First-principles data

| crystal | system | method | electron affinity (EA) [eV] |
|---|---|---|---|
| BN | 2D sheet, both in-plane lattice constants changed by +1.6% | DFT (PBE) | 1.32 |